At the optB86b-vdW on r²SCAN geometries level, lithium impurity atoms dissolved in Ni2Al3 (P-3m1) (rich limits set by the pure elements or spontaneous vacancies, ignoring other compounds) (remark: the same calculation in r2SCAN missed its lab check; this route is in doubt) shows a Ni-rich equilibrium activation enthalpy of diffusion via V_Ni, with its most stable site as the zero of energy of 5.59 eV, an equilibrium Ea for Al-vacancy-assisted diffusion from the ground-state site, Ni-rich of 2.57 eV, an equilibrium Ea for Ni-vacancy-assisted diffusion from the ground-state site, Al-rich of 2.75 eV and an Al-rich equilibrium activation enthalpy of diffusion via V_Al, with its most stable site as the zero of energy of 4.87 eV.
At the PBEsol on r²SCAN geometries level, dissolved Rh in NiSi (Pnma) (rich limits set by the pure elements or spontaneous vacancies, ignoring other compounds) (remark: the same calculation in r2SCAN missed its lab check) shows a Ni-rich equilibrium activation enthalpy of diffusion via V_Ni, with its most stable site as the zero of energy of 4.52 eV and an equilibrium Ea for Ni-vacancy-assisted diffusion from the ground-state site, Si-rich of 3.34 eV.
According to optB86b-vdW on r²SCAN geometries, dissolved Ag in NiSi2 (Fm-3m) (rich limits set by the pure elements or spontaneous vacancies, ignoring other compounds) (remark: the same calculation in r2SCAN missed its lab check; this route is in doubt) has a Ni-rich equilibrium activation enthalpy of diffusion via V_Ni, with its most stable site as the zero of energy of 8.02 eV, an equilibrium Ea for Si-vacancy-assisted diffusion from the ground-state site, Ni-rich of 1.45 eV, an equilibrium Ea for Ni-vacancy-assisted diffusion from the ground-state site, Si-rich of 5.57 eV and a Si-rich equilibrium activation enthalpy of diffusion via V_Si, with its most stable site as the zero of energy of 1.94 eV.
According to RPBE on r²SCAN geometries, antimony impurity atoms dissolved in NiAl (Pm-3m) (rich limits set by the pure elements or spontaneous vacancies, ignoring other compounds) (remark: the same calculation in r2SCAN missed its lab check; may not be converged with the cell's size; this route is in doubt) has a Ni-rich equilibrium activation enthalpy of diffusion via V_Ni, with its most stable site as the zero of energy of 5.84 eV and an equilibrium Ea for Ni-vacancy-assisted diffusion from the ground-state site, Al-rich of 2.71 eV.
According to PBEsol on r²SCAN geometries, bismuth impurity atoms dissolved in Ni3Si (Pm-3m) (rich limits set by the pure elements or spontaneous vacancies, ignoring other compounds) (remark: the same calculation in r2SCAN missed its lab check; this route is in doubt) has a Ni-rich equilibrium activation enthalpy of diffusion via V_Ni, with its most stable site as the zero of energy of 5.09 eV and an equilibrium Ea for Ni-vacancy-assisted diffusion from the ground-state site, Si-rich of 1.58 eV.